Calculated properties

## Fe₂Pt₂Ni₅ (space group #12)
vdW-DF-cx results
remark: doubtful: it includes the strain energy of another functional's geometry
enthalpy of formation: 0.0 eV/atom

## Ag2ZnSnS4 (space group I-42m)
MS-PBEl results
enthalpy of formation: -0.3 eV/atom

## Sn₂GeS₂Se₄ (space group #12), free-standing 2D crystal, 1-layer-thick film
PET-OMat-S+D3(BJ) (machine-learned potential) results
enthalpy of formation: -0.3 eV/atom

## Cu8Sb (space group I4/mmm)
r2SCAN+SOC results
enthalpy of formation: 0.1 eV/atom

## LaIrSn₃ (space group #107)
r2SCAN+SOC results
enthalpy of formation: -0.6 eV/atom

## CoPt₂ (space group #139)
HSE06 results
remark: doubtful: it includes the strain energy of another functional's geometry
enthalpy of formation: -0.4 eV/atom

## Cr₂Co₃Ir₃ (space group #69)
MACE-MPA-0 (machine-learned potential) results
enthalpy of formation: -0.1 eV/atom

## Ba₄La₄SbAs₃ (space group #38)
r2SCAN+SOC results
enthalpy of formation: -1.1 eV/atom